DFT results

DFT-PBEsol gives CsPOBrCl3 (P1) a shear modulus (Hill average) of 2.94 GPa, a Young's modulus (Hill average) of 7.69 GPa, a Poisson's ratio (Hill average) of 0.308, a longitudinal speed of sound in a polycrystal of 1.886 km/s and a transverse speed of sound in a polycrystal of 0.994 km/s.